First-principles data

Crystal	Space group	Theory	Imaginary part of the interband dielectric function at 3 eV	Imaginary part of the interband dielectric function at 5 eV
Mg$_2$RhSi$_2$	P4/mbm, No. 127	r2SCAN	18	9.4